Ba4PdSi3 in Pmm2; r²SCAN; 450 nm reflectance 41 %; 550 nm reflectance 43 %; 633 nm reflectance 43 %; 650 nm reflectance 43 %
Sc6CSe5 in C2/m; r²SCAN; 450 nm reflectance 23 %; 550 nm reflectance 17 %; 633 nm reflectance 22 %; 650 nm reflectance 24 %
Sc2IrAl8 in P4/mmm; r²SCAN; 450 nm reflectance 58 %; 550 nm reflectance 56 %; 633 nm reflectance 56 %; 650 nm reflectance 55 %
Sc6RuZn5 in Cmmm; r²SCAN; 450 nm reflectance 48 %; 550 nm reflectance 49 %; 633 nm reflectance 48 %; 650 nm reflectance 48 %